Calculated properties

PBEsol ΔSCF on r²SCAN+rVV10 geometries gives an N atom (bonded to 2 C and Zr, and to Hf of the surface; one of 2 alike) of intact adsorbed Zr(NMe2)4 on fluorinated monoclinic HfO2(-111), with 18.3 F per nm² (coverage 0.76 per nm²) (remark: its lab check passed, but had no case like this; the surface is metastable, as it has a lower form; a bond of the surface opens) a core-level N 1s binding energy (from the vacuum level of the adsorbate-free surface, calibrated to one measured line) of 404.96 eV.